AsHgO3 in No. 162 by r2SCAN+D4 -> V/N 15.6 Å³ per atom
CuLi2Sb in No. 216 by r²SCAN -> V/N 15.6 Å³ per atom
HfNBr (hafnium nitride bromide) in No. 59 by HSE06 -> theoretical E_g^dir 3.24 eV, volumetric mass density 6.45 g cm⁻³, decomposition energy ΔE_d (compound minus competing phases) -156 meV/atom
hexagonal Ag2O in P-3m1 by HSE06 -> theoretical bandgap 0.00 eV; vs experimental value: Ag2O (Pn-3m): band gap = 1.46 eV
Lu2B4O8(C2O4) in P-1 by r²SCAN -> volumetric mass density 4.30 g cm⁻³, decomposition energy ΔE_d (compound minus competing phases) 116 meV/atom, cohesive energy E_c 6.65 eV/atom
Cl4O3Ta2 in No. 12 by r²SCAN -> enthalpy of formation -2.29 eV/atom
NdMnCo3B in P6/mmm by r²SCAN -> volumetric mass density 7.98 g cm⁻³, electronic density of states at the Fermi level N(E_F) 0.62 per eV per atom
B4Be5Si2 in No. 111 by a learned potential, which relaxed it where DFT didn't -> average atomic volume at the MLIP-relaxed geometry 9.16 Å³ per atom, MLIP formation energy of the MLIP-relaxed structure 0.094 eV/atom, ML-potential energy above competing phases at the potential's own optimised structure 158 meV/atom
NaRh6SiP3 in P-6m2 by r²SCAN -> B_0 210 GPa
Fe2Na2NiO5 in No. 11 by r2SCAN+U -> V/N 10.3 Å³ per atom
KO6Ru3 in No. 2 by r²SCAN -> volumetric mass density 5.04 g cm⁻³, cohesive energy E_c 4.92 eV/atom
Ba2I6Sr in No. 174 by r2SCAN+rVV10 -> enthalpy of formation -2.03 eV/atom
CoH6KSr in No. 216 by PBE -> enthalpy of formation -0.18 eV/atom
AgF4Li in No. 12 by r²SCAN -> V/N 12.2 Å³ per atom
As2Cs2NaTl in No. 72 by PBE -> net magnetization 0.00 μ_B/atom
Cs3NaS in No. 194 by PBE -> net magnetization 0.00 μ_B/atom
Bi2O2S (bismuth oxysulfide) in No. 58 by HSE06 -> theoretical bandgap 1.53 eV
Al2CuN4Nb in No. 82 by r2SCANh -> theoretical E_g^dir 3.07 eV, volumetric mass density 4.86 g cm⁻³, decomposition energy ΔE_d (compound minus competing phases) 137 meV/atom
Ca(OH)2·H2O in No. 6 by r2SCAN+rVV10 -> volumetric mass density 2.25 g cm⁻³, decomposition energy ΔE_d (compound minus competing phases) 25 meV/atom, cohesive energy E_c 4.17 eV/atom
F4Na2Pd in No. 14 by r²SCAN -> V/N 13.6 Å³ per atom
Br2IZr in No. 38 by HSEsol -> enthalpy of formation -1.44 eV/atom
Cs2SrSn4 in Cmcm by r²SCAN -> enthalpy of formation -0.38 eV/atom
CuNiTi in No. 107 by r²SCAN -> enthalpy of formation -0.31 eV/atom
Gd5TiCo2 in I4/mcm by PBE -> V/N 24.9 Å³ per atom